First-principles data

crystal  space group  system  theory  result
rock-salt PbTe  Fm-3m  +1.5% [001] uniaxial strain, lateral dimensions fixed  GFN1-xTB (tight binding)  elastic strain energy 6.476 meV per atom; σ_uniaxial (tensile > 0) 4.441 GPa
Rb2LiSbI6  Fm-3m  -  HSE  calculated electronic band gap 2.26 eV
rhombohedral C3 Ti4  R-3m  +1.5% isotropic strain within the (10-10) plane  DFT-LDA  density of states within about 0.2 eV of the Fermi energy 0.745 states/eV per atom
trigonal ordered SnS1.5Se0.5  P3m1  -  GW (G0W0@PBE)  calculated electronic band gap 1.22 eV